DFT results

ScZrCSe in P-3m1, No. 164 by r2SCAN → number of electrons in occupied 3d states per Sc atom 1.7, band center ε_3d − E_F of occupied Sc states -3.05 eV, number of electrons in occupied 4d states per Zr atom 2.9, band center ε_4d − E_F of occupied Zr states -3.41 eV, number of electrons in occupied 2p states per C atom 3.4, band center ε_2p − E_F of occupied C states -2.78 eV